{"formula": "TiIrCuAl", "sg": "F-43m", "case": "Ni substituting for Ir, 1 in 8", "xc": "AM05", "remark": "doubtful: it includes the strain energy of another functional's geometry", "substitution energy [eV]": 0.7}
{"formula": "orthorhombic sodium acid fluoride", "sg": "Pnnm, #58", "case": "cadmium dopant on a sodium site (Cd_Na), 1 out of 8", "xc": "MACE-MPA-0+D3(BJ) (machine-learned potential)", "substitution energy [eV]": 3.1}
{"formula": "Ru6CoAg", "sg": "P4/mmm", "case": "Pd substituting for Co, 1 in 4", "xc": "HSE", "substitution energy [eV]": -0.3}
{"formula": "tetragonal Mg2PtSiSr", "sg": "I4mm, #107", "case": "silver dopant on a platinum site (Ag_Pt), 1 out of 5", "xc": "LDA", "remark": "doubtful: it includes the strain energy of another functional's geometry", "substitution energy [eV]": 1.4}